Calculated properties

β-Si₃N₄(0001), surface coverage 6.0 NH₂ nm⁻² and 6.0 NH nm⁻², reaction N-ZrCl3* + NH3 → N-ZrCl2(NH2)* + HCl (co-reactant's ligand exchange; following N-H* + ZrCl4 → N-ZrCl3* + HCl; the grafted Zr is bonded to one N and three NH2 of the surface), A = 1.50 nm² per surface cell; ωB97M-V//r2SCAN+rVV10 (remark: r2SCAN+rVV10 missed its lab check on barriers; the saddle may be that of another motion); activation barrier (from the adsorbed state): 1.40 eV; transition-state energy (relative to the separated reactants): 0.90 eV; reverse barrier (from an intermediate): 1.01 eV; overall barrier (largest rise from any state to a later one, desorption included): 1.79 eV
Si(100)-(2×1) slab fully H-capped at the dimers, one H per dimer atom, etch step (*Ge)2(*SiH)SiF + HF(g) + H2O(g) → (*Ge)(*SiH)SiF2 + *GeH + H2O(g) (HF breaking the Si-Ge back bond, with H2O as the proton's relay; Ge in place of two of the site's Si neighbours), surface area of 1.18 nm² per cell; r2SCAN+rVV10 (remark: the saddle covers only a later part of the step); zero-point correction to the activation barrier (from the adsorbed state): -0.10 eV; zero-point correction to the transition-state energy (relative to the separated reactants): 0.08 eV
Ga–P bond cleavage in GaCl₂(H₂O)-PH₂ (a cluster model of GaP) by HF in aqueous solution, 3 additional explicit waters, etchant concentration 1 mol/L, via initial coordination of the entering group to the metal; LC-ωPBE-D3(BJ)/SMD//B3LYP-D4 (remark: this method missed its lab check; the change with temperature is unreliable; the metal has fewer neighbors than in many solids, so may react far more easily than its film; the metal may hold too few waters; ωB97M-V's barriers on metals are below measured ones); log10 of the Eyring rate per bond in s⁻¹ (80 °C, 1 mol/L of etchant): 6.6
Er-doped 180° (010) domain wall (Er on the Hf site) in the polar orthorhombic Pca2_1 phase of Hf₀.₅Zr₀.₅O₂, X_2^- mode changes sign across the DW, polar layers unshifted (locally Pbca), [001] layered cation ordering, q = -1, site (0, 0, 0) in the nonpolar reference cell, 1 defect/53 Å² of DW; r2SCAN+rVV10 (remark: not checked against measurements; uncorrected for its images' field, which can attract the wall); binding energy to the wall (positive if they attract): 0.042 eV; size of its energy difference between the two domains: 0.000 eV
wurtzite gallium mononitride, interstitial hydrogen atom, global-minimum configuration found for each charge state; HSE06 (remark: not checked against measurements); lowest principal value of the elastic dipole (positive if it expands the crystal) (charge +1, Fermi level at the valence band top): 8.1 eV; middle principal value of the elastic dipole (positive if it expands the crystal) (charge +1, Fermi level at the valence band top): 8.1 eV; highest principal value of the elastic dipole (positive if it expands the crystal) (charge +1, Fermi level at the valence band top): 9.9 eV
gas-phase dissociative ionization e⁻ + TeH(iPr) → Te(iPr) + H⁺ + 2 e⁻; ωB97M-V//ωB97X-D3(BJ) (remark: not checked against measurements; a structure keeps a stray imaginary mode); thermochemical threshold energy at 0 K: 16.14 eV
single gas-phase pair of neutral Ba and Ir atoms, lowest state found, referenced to the free atoms; scalar-relativistic Hartree-Fock (remark: not checked against measurements); interaction energy (0.4 Å apart): 8989.4 eV; interaction energy (0.45 Å apart): 6270.8 eV; interaction energy (0.5 Å apart): 4531.5 eV; interaction energy (0.6 Å apart): 2520.5 eV; interaction energy (0.7 Å apart): 1457.0 eV; interaction energy (0.8 Å apart): 875.1 eV
non-crystalline In–Ga–Zn oxide with [In]:[Ga]:[Zn] = 1:3:2, O atom (bonded to 2 Ga and 1 Zn at 1.86 to 1.98 Å), defect-free quenched configuration #2; r2SCAN with semicore states (remark: such values missed their lab check; a learned potential made the glass); quadrupole coupling C_Q of ¹⁷O: 5.80 MHz
reaction TaH2(Cp)* → TaH2* + (Cp)* on N-terminated ε-TaN(10-11); rev-vdW-DF2 (remark: this method missed its lab check; a much lower path may exist; DFT didn't follow the whole path); activation barrier from the adsorbed reactant: 1.67 eV
cubic strontium titanium oxide in Pm3̄m, magnesium dopant on a strontium site; HSE06; distance from the Mg atom to its nearest neighbour, O (charge +2): 2.15 Å; displacement of the Mg atom from the lattice site (charge +2): 0.53 Å; distance from the Mg atom to its nearest neighbour, O (charge 0): 2.05 Å; displacement of the Mg atom from the lattice site (charge 0): 0.88 Å
gas-phase reaction As(NEt2)3 + H2O → As(NEt2)2(OH) + HNEt2; transition-state theory on ωB97M(2)//PBE0-D3(BJ) (remark: not checked against measurements; the barrier from the reactants' complex may be much higher); log10 of the rate per molecule in s⁻¹ under 100 Pa of the co-reactant (200 °C): -6.4; log10 of the rate per molecule in s⁻¹ under 100 Pa of the co-reactant (300 °C): -5.0; log10 of the rate per molecule in s⁻¹ under 100 Pa of the co-reactant (400 °C): -4.0
niobium trialuminide (Al₃Nb) in I4/mmm, oxygen atoms inserted at random interstitial positions, D0₂₂ structure, 3.1 defects per 100 lattice sites; PBEsol; density: 4.59 g/cm³; volume change from the perfect crystal with as many sites (uncertain by 0.5 points or more): 1.5 %